DFT results

- Mo2Tl2O7 [P-1]: G₀W₀@r2SCAN (with r2SCAN's spin-orbit coupling added) minimum vertical band gap from one-shot GW with spin-orbit coupling 4.32 eV, calculated G0W0+SOC direct–fundamental gap difference 0.06 eV
- Ca2VN3 [P-1]: G₀W₀@r2SCAN (without spin-orbit coupling, for such light atoms) minimum vertical band gap from one-shot GW with spin-orbit coupling 2.70 eV, calculated G0W0+SOC direct–fundamental gap difference 0.10 eV
- Te2SO7 [Pmn2_1]: G₀W₀@r2SCAN (with r2SCAN's spin-orbit coupling added) minimum vertical band gap from one-shot GW with spin-orbit coupling 5.71 eV, calculated G0W0+SOC direct–fundamental gap difference 0.13 eV
- ordered Rb0.5K0.5F3 [I422]: G₀W₀@r2SCAN (with r2SCAN's spin-orbit coupling added) minimum vertical band gap from one-shot GW with spin-orbit coupling 6.86 eV, calculated G0W0+SOC direct–fundamental gap difference 0.01 eV
- TlIrRb2H6 [Fm-3m]: G₀W₀@r2SCAN (with r2SCAN's spin-orbit coupling added) minimum vertical band gap from one-shot GW with spin-orbit coupling 2.95 eV, calculated G0W0+SOC direct–fundamental gap difference 0.30 eV
- boron nitride [P-6m2]: G₀W₀@r2SCAN (without spin-orbit coupling, for such light atoms) minimum vertical band gap from one-shot GW with spin-orbit coupling 6.82 eV, calculated G0W0+SOC direct–fundamental gap difference 0.26 eV
- RaAsS3 [C2/m]: G₀W₀@r2SCAN (with r2SCAN's spin-orbit coupling added) minimum vertical band gap from one-shot GW with spin-orbit coupling 3.18 eV, calculated G0W0+SOC direct–fundamental gap difference 0.00 eV
- CsSbSe2 [P2_1/c]: G₀W₀@r2SCAN (with r2SCAN's spin-orbit coupling added) minimum vertical band gap from one-shot GW with spin-orbit coupling 2.40 eV, calculated G0W0+SOC direct–fundamental gap difference 0.03 eV
- silver orthosilicate [P4_2/n]: G₀W₀@r2SCAN (with r2SCAN's spin-orbit coupling added) minimum vertical band gap from one-shot GW with spin-orbit coupling 2.56 eV, calculated G0W0+SOC direct–fundamental gap difference 0.55 eV
- 2H-lead diiodide [P-3m1]: G₀W₀@r2SCAN (with r2SCAN's spin-orbit coupling added) minimum vertical band gap from one-shot GW with spin-orbit coupling 2.61 eV, calculated G0W0+SOC direct–fundamental gap difference 0.00 eV
- NaSb3O4I2 [Amm2]: G₀W₀@r2SCAN (with r2SCAN's spin-orbit coupling added) minimum vertical band gap from one-shot GW with spin-orbit coupling 2.70 eV, calculated G0W0+SOC direct–fundamental gap difference 0.31 eV
- LiLa2HO3 [Immm]: G₀W₀@r2SCAN (with r2SCAN's spin-orbit coupling added) minimum vertical band gap from one-shot GW with spin-orbit coupling 4.64 eV, calculated G0W0+SOC direct–fundamental gap difference 0.77 eV
- LiLa2SbO6 [P21/c]: G₀W₀@r2SCAN (with r2SCAN's spin-orbit coupling added) minimum vertical band gap from one-shot GW with spin-orbit coupling 7.22 eV, calculated G0W0+SOC direct–fundamental gap difference 0.27 eV
- GaYS3 [R3m]: G₀W₀@r2SCAN (with r2SCAN's spin-orbit coupling added) minimum vertical band gap from one-shot GW with spin-orbit coupling 2.20 eV, calculated G0W0+SOC direct–fundamental gap difference 0.00 eV
- PbIrCsH6 [R3m]: G₀W₀@r2SCAN (with r2SCAN's spin-orbit coupling added) minimum vertical band gap from one-shot GW with spin-orbit coupling 3.42 eV, calculated G0W0+SOC direct–fundamental gap difference 0.11 eV
- NbSbO4 [Cc]: G₀W₀@r2SCAN (with r2SCAN's spin-orbit coupling added) minimum vertical band gap from one-shot GW with spin-orbit coupling 4.31 eV, calculated G0W0+SOC direct–fundamental gap difference 0.08 eV
- HgSr2O2I2 [C2/m]: G₀W₀@r2SCAN (with r2SCAN's spin-orbit coupling added) minimum vertical band gap from one-shot GW with spin-orbit coupling 4.97 eV, calculated G0W0+SOC direct–fundamental gap difference 0.26 eV
- zinc iodate [P2_1]: G₀W₀@r2SCAN (with r2SCAN's spin-orbit coupling added) minimum vertical band gap from one-shot GW with spin-orbit coupling 5.44 eV, calculated G0W0+SOC direct–fundamental gap difference 0.04 eV
- AgBaLiS2 [P3m1]: G₀W₀@r2SCAN (with r2SCAN's spin-orbit coupling added) minimum vertical band gap from one-shot GW with spin-orbit coupling 2.88 eV, calculated G0W0+SOC direct–fundamental gap difference 0.00 eV
- Sn2K2O3 [I2_13]: G₀W₀@r2SCAN (with r2SCAN's spin-orbit coupling added) minimum vertical band gap from one-shot GW with spin-orbit coupling 2.39 eV, calculated G0W0+SOC direct–fundamental gap difference 0.03 eV
- LiBiTi2O6 [R3]: G₀W₀@r2SCAN (with r2SCAN's spin-orbit coupling added) minimum vertical band gap from one-shot GW with spin-orbit coupling 4.01 eV, calculated G0W0+SOC direct–fundamental gap difference 0.05 eV
- barium hexafluoroplumbate [Cmme]: G₀W₀@r2SCAN (with r2SCAN's spin-orbit coupling added) minimum vertical band gap from one-shot GW with spin-orbit coupling 6.24 eV, calculated G0W0+SOC direct–fundamental gap difference 0.00 eV
- TlIO3 [R3m]: G₀W₀@r2SCAN (with r2SCAN's spin-orbit coupling added) minimum vertical band gap from one-shot GW with spin-orbit coupling 4.15 eV, calculated G0W0+SOC direct–fundamental gap difference 0.00 eV
- Tl6SeCl4 [P4/mnc]: G₀W₀@r2SCAN (with r2SCAN's spin-orbit coupling added) minimum vertical band gap from one-shot GW with spin-orbit coupling 2.34 eV, calculated G0W0+SOC direct–fundamental gap difference 0.00 eV